Computed values

gas-phase dissociative ionization e⁻ + GeH₃(hmds) → GeH₃⁺ + hmds + 2 e⁻, hmds: bis(trimethylsilyl)amido
functional: PBE0-D3(BJ)//ωB97X-D3(BJ)
remark: not checked against measurements
thermochemical onset at 0 K: 11.67 eV

the gas-phase dissociative ionization e⁻ + BMe2Ph → BMe2⁺ + Ph + 2 e⁻
functional: r2SCAN-D4//ωB97X-D3(BJ)
remark: not checked against measurements
thermochemical onset at 0 K: 10.71 eV

gas-phase ion-pair formation e⁻ + MnCp(CO)(SMe2) → MnCp(SMe2)⁻ (as loosely held pieces) + CO⁺ + e⁻
functional: PBE0-D3(BJ)//ωB97X-D3(BJ)
remark: not checked against measurements
thermochemical onset at 0 K: 14.63 eV

gas-phase dissociative ionization e⁻ + CoCp(CO)(SMe2) → CoCp(CO) + Me2S⁺ + 2 e⁻
functional: B2GP-PLYP-D3(BJ)//ωB97X-D3(BJ)
remark: not checked against measurements; the double hybrid and the other functionals disagree; a ground state's spin is unsure
thermochemical onset at 0 K: 10.18 eV

gas-phase dissociative ionization e⁻ + HfH(NMe2) → HfH + NMe2⁺ (rearranged) + 2 e⁻
functional: B2GP-PLYP-D3(BJ)//ωB97X-D3(BJ)
remark: not checked against measurements; the spin-orbit correction may lower a closed shell slightly too much
thermochemical onset at 0 K: 9.96 eV

the gas-phase dissociative electron attachment e⁻ + SbH(NEtMe)2 → SbH(NEtMe)⁻ + NEtMe
functional: B2GP-PLYP-D3(BJ)//ωB97X-D3(BJ)
remark: not checked against measurements
thermochemical onset at 0 K: 1.08 eV

gas-phase ion-pair formation e⁻ + Se(NH2)(OtBu) → Se(OtBu)⁺ + NH2⁻ + e⁻
functional: r2SCAN-D4//ωB97X-D3(BJ)
remark: not checked against measurements
thermochemical onset at 0 K: 9.93 eV

gas-phase dissociative ionization e⁻ + Sn(NMe2)4 → Sn(NMe2)3 + NMe2⁺ (rearranged) + 2 e⁻
functional: r2SCAN-D4//ωB97X-D3(BJ)
remark: not checked against measurements
thermochemical onset at 0 K: 7.86 eV

gas-phase dissociative electron attachment e⁻ + YCp2H → YCp2⁻ + H
functional: r2SCAN-D4//ωB97X-D3(BJ)
remark: not checked against measurements
thermochemical onset at 0 K: 2.61 eV

gas-phase dissociative ionization e⁻ + AsH2(hmds) → AsH(hmds)⁺ + H + 2 e⁻, hmds: bis(trimethylsilyl)amido
functional: r2SCAN-D4//ωB97X-D3(BJ)
remark: not checked against measurements
thermochemical onset at 0 K: 9.42 eV

gas-phase dissociative electron attachment e⁻ + YCl2(NMe2) → YCl2⁻ + NMe2
functional: ωB97M-V//ωB97X-D3(BJ)
remark: not checked against measurements
thermochemical onset at 0 K: 2.22 eV

gas-phase dissociative ionization e⁻ + TiCl3(dmp) → TiCl3 + dmp⁺ (rearranged) + 2 e⁻, dmp: 3-dimethylaminopropyl
functional: B2GP-PLYP-D3(BJ)//ωB97X-D3(BJ)
remark: not checked against measurements
thermochemical onset at 0 K: 7.91 eV

the gas-phase ion-pair formation e⁻ + Cu(acac)(thf) → Cu(acac)⁻ + THF⁺ + e⁻, acac: acetylacetonato, thf: tetrahydrofuran
functional: ωB97M-V//ωB97X-D3(BJ)
remark: not checked against measurements
thermochemical onset at 0 K: 9.80 eV

the gas-phase dissociative ionization e⁻ + BMe2(NiPr2) → BMe2 + NiPr2⁺ (rearranged) + 2 e⁻
functional: ωB97M-V//ωB97X-D3(BJ)
remark: not checked against measurements
thermochemical onset at 0 K: 9.75 eV

gas-phase dissociative ionization e⁻ + Co(CO)2(NO)(py) → Co(CO)2(py)⁺ + NO + 2 e⁻, py: pyridine
functional: PBE0-D3(BJ)//ωB97X-D3(BJ)
remark: not checked against measurements
thermochemical onset at 0 K: 7.57 eV

the gas-phase dissociative ionization e⁻ + CrCp(CO)(NO) → CrCp(CO)⁺ + NO + 2 e⁻
functional: PBE0-D3(BJ)//ωB97X-D3(BJ)
remark: not checked against measurements
thermochemical onset at 0 K: 8.81 eV

gas-phase dissociative electron attachment e⁻ + Ti(SiMe3)(OMe)3 → Ti(OMe)3⁻ + SiMe3
functional: PBE0-D3(BJ)//ωB97X-D3(BJ)
remark: not checked against measurements
thermochemical onset at 0 K: 2.04 eV

gas-phase dissociative ionization e⁻ + MnCp(CO)(NH3) → MnCp(NH3)⁺ + CO + 2 e⁻
functional: B2GP-PLYP-D3(BJ)//ωB97X-D3(BJ)
remark: not checked against measurements; a ground state's spin is unsure; spin-contaminated
thermochemical onset at 0 K: 5.32 eV

the gas-phase dissociative ionization e⁻ + Ti(OMe)4(OMe2) → Ti(OMe)3(OMe2) + OCH3⁺ (rearranged) + 2 e⁻
functional: PBE0-D3(BJ)//ωB97X-D3(BJ)
remark: not checked against measurements
thermochemical onset at 0 K: 11.10 eV

gas-phase dissociative electron attachment e⁻ + Ir(Me-amd) → Ir + Me-amd⁻, Me-amd: N,N'-dimethylacetamidinato
functional: CCSD(T)//ωB97X-D3(BJ)
remark: not checked against measurements; includes a large, rough spin-orbit shift
thermochemical onset at 0 K: 1.43 eV

the gas-phase dissociative ionization e⁻ + HfCl(NMe2)2 → HfCl(NMe2) + NMe2⁺ (rearranged) + 2 e⁻
functional: ωB97M-V//ωB97X-D3(BJ)
remark: not checked against measurements; the spin-orbit correction may lower a closed shell slightly too much
thermochemical onset at 0 K: 9.55 eV

gas-phase dissociative electron attachment e⁻ + WCl5(OtBu) → WCl4(OtBu) + Cl⁻
functional: PBE0-D3(BJ)//ωB97X-D3(BJ)
remark: not checked against measurements
thermochemical onset at 0 K: -1.17 eV

gas-phase dissociative electron attachment e⁻ + SbCl2(NHtBu) → SbCl(NHtBu)⁻ + Cl
functional: CCSD(T)//ωB97X-D3(BJ)
remark: not checked against measurements
thermochemical onset at 0 K: 1.91 eV

gas-phase dissociative electron attachment e⁻ + TeH(NEt2) → TeH⁻ + NEt2
functional: CCSD(T)//ωB97X-D3(BJ)
remark: not checked against measurements
thermochemical onset at 0 K: -0.33 eV